Computed values

- intermetallic NiPt in No. 2: r2SCAN meta-GGA 3d orbital population per Ni atom (occupied states) 8.7, centroid of the occupied Ni 3d PDOS (E_F = 0) -2.18 eV, 5d orbital population per Pt atom (occupied states) 9.0, centroid of the occupied Pt 5d PDOS (E_F = 0) -3.76 eV
- intermetallic Ti2TaPd in No. 123: r2SCAN meta-GGA 3d orbital population per Ti atom (occupied states) 2.8, centroid of the occupied Ti 3d PDOS (E_F = 0) -1.64 eV, 5d orbital population per Ta atom (occupied states) 4.2, centroid of the occupied Ta 5d PDOS (E_F = 0) -1.71 eV, 4d orbital population per Pd atom (occupied states) 9.2, centroid of the occupied Pd 4d PDOS (E_F = 0) -4.00 eV
- molybdenum iron nitride (Mo4Fe2N) in No. 227: r2SCAN meta-GGA 4d orbital population per Mo atom (occupied states) 5.1, centroid of the occupied Mo 4d PDOS (E_F = 0) -2.97 eV, 3d orbital population per Fe atom (occupied states) 6.6, centroid of the occupied Fe 3d PDOS (E_F = 0) -2.99 eV, 2p orbital population per N atom (occupied states) 4.0, centroid of the occupied N 2p PDOS (E_F = 0) -6.55 eV
- W3Al2GeSi3 in C2: r2SCAN meta-GGA 5d orbital population per W atom (occupied states) 5.4, centroid of the occupied W 5d PDOS (E_F = 0) -2.82 eV, 3p orbital population per Al atom (occupied states) 2.1, centroid of the occupied Al 3p PDOS (E_F = 0) -4.72 eV, 4s orbital population per Ge atom (occupied states) 1.3, centroid of the occupied Ge 4s PDOS (E_F = 0) -9.42 eV